Calculated properties

According to HSE06, Be on Ti's site in tetragonal BaTiO3 [P4mm] (remark: the perfect host is probably unstable at 0 K; this charge state isn't settled) has a minimum Be–O interatomic distance in charge state +2 of 1.61 Å, a Be off-site displacement, q = +2 of 0.97 Å, a minimum Be–O interatomic distance in charge state +1 of 1.64 Å, a Be off-site displacement, q = +1 of 0.80 Å, a minimum Be–O interatomic distance in charge state -2 of 1.58 Å and a Be off-site displacement, q = -2 of 0.85 Å.